crystal; space group; functional; remark; result
FeIr2Rh2; Cm; r2SCAN+SOC; not the ground state; magnetic moment 0.76 μ_B/atom
AgInZr; F-43m; LDA; without LO-TO splitting; highest phonon wavenumber at q = 0 (without LO–TO splitting) 196 cm⁻¹